DFT results

Ca3ZnAl3In2 (P-62m) by PBEsol → bulk modulus 51 GPa
Al₂CdSeTe₃ (P1) by SG4 → bulk modulus 30 GPa
In₃BAl₂Sb₆ (Pmm2) by r2SCAN → bulk modulus 52 GPa
KHBr2 (R-3m) by HSE06 → bulk modulus 9 GPa